ωB97M-V/SMD//B3LYP-D4 run on aqueous cleavage of the Si-Ge bond of Si(OH)2-Ge on an edge of a ten-atom cage cut from silicon and capped with H, as on a (100) face, with Si elsewhere (a cluster model of SiGe) by HF, 3 further explicit waters, etchant at 1 mol/L, associative path (remark: this method missed its lab check) finished: G(reactant complex) − G(separated reactants) at 25 °C = 17.4 kJ/mol, Gibbs free energy of the first transition state (Si-F bond formation and H transfer) relative to the separated reactants at 25 °C = 52.4 kJ/mol, ΔG of the first intermediate (adduct) vs. separated reactants at 25 °C = 45.1 kJ/mol, Gibbs free energy of the second intermediate (bond cleaved, new group on the central atom) relative to the separated reactants at 25 °C = 26.5 kJ/mol, Gibbs free energy change at 25 °C from the separated reactants to the third transition state (2 H transfers) = 40.2 kJ/mol, product-complex free energy at 25 °C, referenced to the free reactants = -77.5 kJ/mol
ωB97M-V/C-PCM//B3LYP-D4 run on the aqueous cleavage of the Si-N bond of SiF3-N(CH3)SiH3 (a cluster model of SiCN) by water, 3 further explicit waters, in pure water, associative path (remark: this method missed its lab check) finished: G(reactant complex) − G(separated reactants) at 25 °C = 27.7 kJ/mol, Gibbs free energy change at 25 °C from the separated reactants to transition state 1 (Si-O bond-forming step) = 42.4 kJ/mol, ΔG of the first intermediate (adduct) vs. separated reactants at 25 °C = 19.9 kJ/mol, ΔG of TS2 vs. separated reactants (H transfer, 25 °C) = 60.4 kJ/mol, second-intermediate free energy referenced to the free reactants (adduct, 25 °C) = -19.7 kJ/mol, product-complex free energy at 25 °C, referenced to the free reactants = -62.2 kJ/mol
LC-ωPBE-D3(BJ)/SMD//B3LYP-D4 run on In–O bond cleavage in In(OH)2(H2O)-OIn(OH)2(H2O) (a cluster model of In2O3) by HF2⁻ in aqueous solution, 3 further explicit waters, etchant at 1 mol/L, a path on which the metal first binds the new group (remark: this method missed its lab check; includes the metal's uptake of water; the metal may hold too few waters; forms with a further bridge, which can be much lower, were left out) finished: G(reactant complex) − G(separated reactants) at 25 °C = -54.8 kJ/mol, G(TS1) − G(separated reactants) for In-F formation and In-O cleavage at 25 °C = -19.4 kJ/mol, Gibbs free energy of the first intermediate (bond intact, new non-water ligand on the metal) relative to the separated reactants at 25 °C = -71.6 kJ/mol
ωB97M-V/C-PCM//B3LYP-D4 run on aqueous reaction of water with the In2O3 model cluster InF2(H2O)-OIn(OH)2(H2O) that breaks the In–O bond, 3 further explicit waters, in pure water, hydrolysis (remark: this method missed its lab check; includes the metal's uptake of water; the metal may hold too few waters; forms with a further bridge, which can be much lower, were left out) finished: G(reactant complex) − G(separated reactants) at 25 °C = -99.8 kJ/mol, Gibbs energy of activation Δ‡G from separated reactants (indium–oxygen bond cleavage, T = 25 °C) = -52.5 kJ/mol, product-complex free energy at 25 °C, referenced to the free reactants = -72.6 kJ/mol
PBE0-D3(BJ)/SMD//B3LYP-D4 run on Ge-Ge bond breaking in Ge(OH)-Ge by HF2⁻ in water, corner site, ten-atom Ge cage with H termination, (111)-face cluster model, 3 further explicit waters, etchant at 1 mol/L, associative path (remark: this method missed its lab check) finished: G(reactant complex) − G(separated reactants) at 25 °C = 19.2 kJ/mol, Gibbs free energy of the first transition state (Ge-F bond formation and H transfer) relative to the separated reactants at 25 °C = 99.5 kJ/mol, ΔG of the first intermediate (adduct) vs. separated reactants at 25 °C = 96.8 kJ/mol, Gibbs free energy of the second intermediate (bond cleaved, new group on the central atom) relative to the separated reactants at 25 °C = 112.8 kJ/mol, Gibbs free energy of intermediate 3 (bond cleaved, new group on the central atom) relative to the separated reactants at 25 °C = 133.8 kJ/mol, product-complex free energy at 25 °C, referenced to the free reactants = 43.4 kJ/mol
r2SCAN-D4/SMD//B3LYP-D4 run on attack of HF2⁻, accompanied by NH4⁺, that cleaves the Si–Ge bond of SiH(OH)2-GeH3 (a molecular model of SiGe) in water, 3 further explicit waters, etchant at 1 mol/L, its parts already together, associative path (remark: this method missed its lab check) finished: G(reactant complex) − G(separated reactants) at 25 °C = 14.1 kJ/mol, Gibbs free energy change at 25 °C from the separated reactants to transition state 1 (Si-F bond-forming step) = 46.0 kJ/mol, ΔG of the first intermediate (adduct) vs. separated reactants at 25 °C = 27.6 kJ/mol, ΔG(isolated reactants → transition state 2) for cleavage of the Si–Ge bond at 25 °C = 38.2 kJ/mol, Gibbs free energy of the second intermediate (bond cleaved, new group on the central atom) relative to the separated reactants at 25 °C = 8.9 kJ/mol, product-complex free energy at 25 °C, referenced to the free reactants = -98.8 kJ/mol
ωB97M-V/SMD//B3LYP-D4 run on cleavage by aqueous H3PO4 of the Ti–N bond in a Ti(OH)3-NH2 cluster modeling the oxidized surface of titanium nitride, 3 further explicit waters, etchant at 1 mol/L, a path on which the metal first binds the new group (remark: this method missed its lab check; includes the metal's uptake of water; the metal may hold too few waters) finished: G(reactant complex) − G(separated reactants) at 25 °C = -36.9 kJ/mol, Gibbs free energy of the intermediate (bond intact, new non-water ligand on the metal) relative to the separated reactants at 25 °C = -61.1 kJ/mol, ΔG_TS2 (Ti-N breaking + H transfer, T = 25 °C, relative to the free reactants) = -17.4 kJ/mol, product-complex free energy at 25 °C, referenced to the free reactants = -67.7 kJ/mol
ωB97M-V/SMD//B3LYP-D4 run on cleavage by OH⁻ with N(CH3)4⁺ of the Si–O bond of Si(NH2)3–OSiH3, a silicon oxynitride cluster, in aqueous medium, 3 further explicit waters, etchant at 1 mol/L, its parts already together, associative path (remark: this method missed its lab check) finished: G(reactant complex) − G(separated reactants) at 25 °C = 19.9 kJ/mol, Gibbs free energy of the first transition state (Si-O bond formation and H transfer) relative to the separated reactants at 25 °C = 56.7 kJ/mol, Gibbs energy of the addition intermediate at 25 °C measured from the isolated reactants = 20.9 kJ/mol, ΔG(isolated reactants → transition state 2) for cleavage of the Si–O bond at 25 °C = 39.2 kJ/mol, product-complex free energy at 25 °C, referenced to the free reactants = -9.3 kJ/mol
ωB97M-V/SMD//B3LYP-D4 run on In–N bond cleavage in InF2(H2O)-NHIn(OH)2(H2O) (a cluster model of InN) by OH⁻ in aqueous solution, 3 further explicit waters, etchant at 1 mol/L, hydrolysis (remark: this method missed its lab check; includes the metal's uptake of water; the metal may hold too few waters; forms with a further bridge, which can be much lower, were left out) finished: G(reactant complex) − G(separated reactants) at 25 °C = -75.9 kJ/mol, Gibbs energy of activation Δ‡G from separated reactants (indium–nitrogen bond cleavage, T = 25 °C) = -13.0 kJ/mol, product-complex free energy at 25 °C, referenced to the free reactants = -85.3 kJ/mol
LC-ωPBE-D3(BJ)/SMD//B3LYP-D4 run on aqueous Si-O scission with F⁻ as the etching species (Si(OSiH3)(OH)2-OSiH3 cluster for SiO2), 1 further explicit water, etchant at 1 mol/L, associative path (remark: this method missed its lab check; with so few waters the separated reactants lie too high, so the etchant seems too reactive) finished: G(reactant complex) − G(separated reactants) at 25 °C = -13.5 kJ/mol, Gibbs free energy change at 25 °C from the separated reactants to transition state 1 (Si-F bond-forming step) = 13.8 kJ/mol, Gibbs energy of the addition intermediate at 25 °C measured from the isolated reactants = -7.1 kJ/mol, ΔG(isolated reactants → transition state 2) for cleavage of the Si–O bond at 25 °C = 40.3 kJ/mol, product-complex free energy at 25 °C, referenced to the free reactants = 10.0 kJ/mol
r2SCAN-D4/SMD//B3LYP-D4 run on the aqueous cleavage of the V-O bond of VO(OH)2-OVO(OH)2 (a cluster model of V2O5) by F⁻, 3 further explicit waters, etchant at 1 mol/L, a path on which the metal first binds the new group (remark: this method missed its lab check; a structure keeps a stray imaginary mode; includes the metal's uptake of water; the metal may hold too few waters; forms with a further bridge, which can be much lower, were left out) finished: G(reactant complex) − G(separated reactants) at 25 °C = -15.8 kJ/mol
PBE0-D3(BJ)/SMD//B3LYP-D4 run on the aqueous cleavage of the Si-O bond of Si(OH)3-OB(OH)2 (a cluster model of borosilicate glass) by water (helped by NH3), 3 further explicit waters, etchant at 1 mol/L, associative path (remark: this method missed its lab check) finished: G(reactant complex) − G(separated reactants) at 25 °C = 0.3 kJ/mol, Gibbs free energy of the first transition state (Si-O bond formation and H transfer) relative to the separated reactants at 25 °C = 46.7 kJ/mol, Gibbs energy of the addition intermediate at 25 °C measured from the isolated reactants = 28.2 kJ/mol, ΔG(isolated reactants → transition state 2) for cleavage of the Si–O bond at 25 °C = 50.2 kJ/mol, product-complex free energy at 25 °C, referenced to the free reactants = 4.6 kJ/mol
DLPNO-CCSD(T)/CBS//B3LYP-D4 plus ωB97M-V/SMD solvation run on Si–N bond cleavage by aqueous OH⁻ in the silicon nitride cluster model SiF3-NHSiH3, 1 further explicit water, etchant at 1 mol/L, associative path (remark: this method missed its lab check; with so few waters the separated reactants lie too high, so the etchant seems too reactive) finished: G(reactant complex) − G(separated reactants) at 25 °C = -28.2 kJ/mol, ΔG(separated reactants → TS1) for Si-O formation with 2 H transfers at 25 °C = 19.7 kJ/mol, Gibbs energy of the addition intermediate at 25 °C measured from the isolated reactants = -102.0 kJ/mol, free energy at 25 °C of the transition state TS2 for Si–N cleavage with 2-fold H transfer relative to the reactants at infinite separation = -26.0 kJ/mol, product-complex free energy at 25 °C, referenced to the free reactants = -117.2 kJ/mol
ωB97M-V/C-PCM//B3LYP-D4 run on the aqueous cleavage of the Si-O bond of Si(OSiH3)2(OH)-OH (a cluster model of SiO2) by HF2⁻ with NH4⁺, 3 further explicit waters, etchant at 1 mol/L, its parts already together, associative path (remark: this method missed its lab check) finished: G(reactant complex) − G(separated reactants) at 25 °C = 15.3 kJ/mol, Gibbs free energy change at 25 °C from the separated reactants to transition state 1 (Si-F bond-forming step) = 55.2 kJ/mol, ΔG of the first intermediate (adduct) vs. separated reactants at 25 °C = 39.0 kJ/mol, ΔG of TS2 vs. separated reactants (H transfer, 25 °C) = 64.3 kJ/mol, second-intermediate free energy referenced to the free reactants (adduct, 25 °C) = 36.6 kJ/mol, Gibbs energy ΔG at 25 °C of the third intermediate (an adduct) referenced to infinitely separated reactants = 34.7 kJ/mol
ωB97M-V/C-PCM//B3LYP-D4 run on the aqueous oxidation of the Ge-H bond of Ge(SiH3)(OH)2-H (a cluster model of SiGe) by H2O2, 3 further explicit waters, etchant at 1 mol/L, multistep oxidation (remark: this method missed its lab check) finished: G(reactant complex) − G(separated reactants) at 25 °C = 15.6 kJ/mol, Gibbs energy of the addition intermediate at 25 °C measured from the isolated reactants = 87.1 kJ/mol, Gibbs free energy of TS2 (H–O bond formation, Ge–H and O–O bond cleavage) relative to the separated reactants at 25 °C = 147.3 kJ/mol, product-complex free energy at 25 °C, referenced to the free reactants = -368.7 kJ/mol
LC-ωPBE-D3(BJ)/SMD//B3LYP-D4 run on aqueous-phase scission of the gallium–nitrogen bond in GaF2(H2O)-NHGa(OH)2(H2O) (a molecular model for GaN) by HCl, 3 further explicit waters, etchant at 1 mol/L, its parts already together, a path on which the metal first binds the new group (remark: this method missed its lab check; includes the metal's uptake of water; the metal may hold too few waters; forms with a further bridge, which can be much lower, were left out) finished: G(reactant complex) − G(separated reactants) at 25 °C = -27.9 kJ/mol, Gibbs free energy change at 25 °C from the separated reactants to transition state 1 (Ga-Cl bond-forming step) = -7.7 kJ/mol, Gibbs free energy of the intermediate (bond intact, new non-water ligand on the metal) relative to the separated reactants at 25 °C = -38.0 kJ/mol, ΔG_TS2 (Ga-N breaking + H transfer, T = 25 °C, relative to the free reactants) = 31.1 kJ/mol, product-complex free energy at 25 °C, referenced to the free reactants = -55.8 kJ/mol